## tetragonal Ta-Pd compound Ta$_{4}$Pd (I4/m), P = 5 GPa
DFT (PBEsol) results
electronic density of states near the Fermi level (within about 0.2 eV): 0.871 states/eV per atom

## orthorhombic V-Pd compound V$_{4}$Pd (Fmmm)
r2SCAN meta-GGA results
electronic density of states near the Fermi level (within about 0.2 eV): 1.191 states/eV per atom

## MoPt (Pmma)
LDA+SOC results
electronic density of states near the Fermi level (within about 0.2 eV): 0.780 states/eV per atom
mean magnitude of the group velocity on the Fermi surface: 3.458 10⁵ m/s

## delta-Pd$_{2}$Al$_{3}$
DFT-LDA results
electronic density of states near the Fermi level (within about 0.2 eV): 0.232 states/eV per atom

## cubic Pt-Au compound PtAu (Pm-3m)
WC+SOC results
electronic density of states near the Fermi level (within about 0.2 eV): 0.714 states/eV per atom
mean magnitude of the group velocity on the Fermi surface: 4.341 10⁵ m/s

## hexagonal IrSb (iridium antimonide) (P6$_{3}$mc)
r2SCAN+SOC results
electronic density of states near the Fermi level (within about 0.2 eV): 0.470 states/eV per atom
mean magnitude of the group velocity on the Fermi surface: 6.644 10⁵ m/s
structural energy difference relative to the P63/mmc form: 429.9 meV atom⁻¹

## tetragonal Cu$_{2}$SiSe$_{4}$ (I-42m), biaxial ε$_{∥}$ = +1.6%, (110) plane
DFT (PBEsol) results
electronic density of states near the Fermi level (within about 0.2 eV): 0.726 states/eV per atom
strain energy per atom: 2.091 meV atom⁻¹
average in-plane normal stress (+ tensile, − compressive): 1.022 GPa

## tetragonal TiCr$_{5}$Ge$_{2}$ (titanium chromium germanide) (P-4m2), P = 12 GPa
DFT (PBEsol) results
electronic density of states near the Fermi level (within about 0.2 eV): 0.634 states/eV per atom

## hexagonal Ta$_{6}$AlGaP (tantalum aluminum gallium phosphide) (P-6)
rev-vdW-DF2 results
electronic density of states near the Fermi level (within about 0.2 eV): 0.535 states/eV per atom

## ZrZnPbAl (Pmmm), -2.4% biaxial strain in the (001) plane
GAM results
electronic density of states near the Fermi level (within about 0.2 eV): 0.428 states/eV per atom
mean magnitude of the group velocity on the Fermi surface: 5.844 10⁵ m/s
strain energy per atom: 11.64 meV atom⁻¹
average in-plane normal stress (+ tensile, − compressive): -3.984 GPa

## monoclinic W-Co compound WCo$_{2}$ (C2/m), P = 3 GPa
r2SCAN meta-GGA results
electronic density of states near the Fermi level (within about 0.2 eV): 0.999 states/eV per atom

## V7Mo2 (C2/m), at 4 GPa
MS0 results
electronic density of states near the Fermi level (within about 0.2 eV): 1.350 states/eV per atom